Simulation summary

We ran MVS on chalcopyrite magnesium silicon phosphide (I-42d) (+1% uniaxial strain along [100]) and found that its average electron effective mass is 0.34 m_e.
We ran r2SCAN on Rh2I5Br (Cm) and found that its average electron effective mass is 0.89 m_e.
When delafossite ScCuO2 (R-3m) (+4.5% biaxial strain in the (0001) plane) is calculated with TPSS, the average electron effective mass is 0.74 m_e.
We ran r2SCAN on indium vanadate-V (+2.4% biaxial strain in the (001) plane, other dimensions held) and found that its average electron effective mass is 2.13 m_e.
When TlCs2Cl5 (I4mm) (+1.5% uniaxial strain along [110], other dimensions held) is calculated with WC, the average electron effective mass is 0.75 m_e.
When C2H8FN4O4P (Cc) (-0.5% uniaxial strain along [001]) is calculated with r2SCAN+rVV10 (remark: doubtful), the average electron effective mass is 3.32 m_e.
We ran r2SCAN+rVV10 on GeSn2Zn3O6 (P4mm) (at 1 GPa) and found that its average electron effective mass is 0.63 m_e.
When Zn2Hg2MgS5 (C222_1) is calculated with SOGGA, the average electron effective mass is 0.12 m_e.
We ran HSEsol on HgZnS2 (P2_1/m) and found that its average electron effective mass is 0.20 m_e.
When GaIn3Se4 (P3m1) (-0.8% uniaxial strain along [11-20]) is calculated with LDA (remark: doubtful: the gap is so narrow that the bands may be inverted), the average electron effective mass is 0.07 m_e.
We ran optB88-vdW on PbAu2SiSe4 (I222) (remark: doubtful: it relaxed to a cell whose proportions differ from the given one's by over 8%) and found that its average electron effective mass is 0.41 m_e.
We ran WC on BiAlSe (Pnma) and found that its average electron effective mass is 0.38 m_e.
When TaMg2N3 (C2/c) (+0.75% uniaxial strain along [010]) is calculated with r2SCAN, the average electron effective mass is 0.61 m_e.
We ran r2SCAN+D3(BJ) on C6H5BrN2 (P-1) (at 4 GPa) (remark: doubtful: the cell isn't fully relaxed) and found that its average electron effective mass is 1.35 m_e.
Experiment gives Kr (solid, Fm-3m) an electron mass of 0.5 m_e (from Wannier series of methyl iodide impurity, impurity absorption spectra). When Kr (krypton) (Fm-3m) is calculated with LDA, the average electron effective mass is 0.51 m_e.
We ran HSE06 on Cu3Lu3SeS5 (P31m) (+4.5% shear strain between [1-100] and [11-20]) (remark: doubtful) and found that its average electron effective mass is 0.62 m_e.
We ran LDA on Ga4TeSe3 (P6_3mc) (+1.5% uniaxial strain along [1-100]) (remark: doubtful: the gap is so narrow that the bands may be inverted) and found that its average electron effective mass is 0.06 m_e.
When Mg5S2SeTe2 (Cm) is calculated with PBEsol, the average electron effective mass is 0.20 m_e.
When C6H11NO2 (Pna21) (at 6 GPa) is calculated with r2SCAN, the average electron effective mass is 1.85 m_e.
When Ge7SSe5Te (R3m) is calculated with r2SCAN, the average electron effective mass is 0.25 m_e.
When VBi2AsO8 (I-4) is calculated with PBEsol, the average electron effective mass is 2.20 m_e.
When monoclinic benzene (C6H6) (-3% biaxial strain in the (001) plane) is calculated with optB88-vdW, the average electron effective mass is 1.67 m_e.
When SiO2 (amorphous) is measured, the electron mass is 0.5 m_e (film, tunnelling effective mass, thermally grown thin oxide, Fowler-Nordheim tunnelling). We ran r2SCAN+D4 on SiO2 (silica) (P6_322) (-0.8% uniaxial strain along [0001]) and found that its average electron effective mass is 0.57 m_e.
When C2H12Ga2N2 (P21/c) (at 2 GPa) is calculated with TM, the average electron effective mass is 1.43 m_e.
When C8H2Cl4O4 (C2/m) (at 6 GPa) is calculated with r2SCAN+D3(BJ) (remark: doubtful), the average electron effective mass is 1.99 m_e.
We ran HSE06 on CdRb2GeSe4 (I-4) (+3% shear strain between [100] and [001]) and found that its average electron effective mass is 0.31 m_e.
We ran LDA on C14H14F2N2OZn (P-1) and found that its average electron effective mass is 3.14 m_e.
We ran vdW-DF-C09 on WMoO6 (R3m) (-0.5% biaxial strain in the (0001) plane) and found that its average electron effective mass is 0.83 m_e.
When Ta2O5 (tantalum pentoxide) (Pbam) (+2% uniaxial strain along [100]) is calculated with PBEsol, the average electron effective mass is 0.69 m_e.
When AgCuSbO3 (Pc) (at 2.5 GPa) is calculated with PBEsol, the average electron effective mass is 1.97 m_e.
When CH3N3O2S (P-1) (+1% uniaxial strain along [001]) is calculated with r2SCAN+D3(BJ), the average electron effective mass is 4.65 m_e.
When ZnMg2BN3 (P6_3/mmc) (-2.25% biaxial strain in the (0001) plane) is calculated with GLLB-SC, the average electron effective mass is 0.26 m_e.